La2AsSb [P63/mmc], (11-20) surface, 4.4 Å film
functional: hybrid DFT (HSE06)
ionization potential (IP): 4.02 eV

(110) Ni3Ca2O8 surface [C2/m], 10.0 Å film
functional: HSEsol
ionization potential (IP): 6.50 eV

KLiCu2Cl4 [I222], (001) surface, 12.0 Å film
functional: HISS
ionization potential (IP): 6.87 eV

CsK4H5 [C2/m], (110) surface, 11.5 Å film
functional: DFT (PBEsol)
ionization potential (IP): 3.27 eV

Cd2HgO3 [R-3m], (11-20) surface, 5.1 Å film
functional: HISS+SOC
ionization potential (IP): 6.33 eV

InGa3N3As [Cm], (010) surface, 8.7 Å film
functional: optB88-vdW
ionization potential (IP): 5.12 eV

(010) Cs2Ge3Te5 surface [C2/m], 8.7 Å film
functional: r²SCAN+rVV10
ionization potential (IP): 4.28 eV

(110) Ga2Cs2As2O surface [C2/m], 7.6 Å film
functional: DFT (r2SCAN)
ionization potential (IP): 3.08 eV